First-principles data

We ran r2SCAN meta-GGA on Y5Cu2In (I4/mcm) and found that its avg. Bader vol. (Y) is 20.1 Å³, its avg. Bader vol. (Cu) is 29.5 Å³ and its avg. Bader vol. (In) is 44.7 Å³.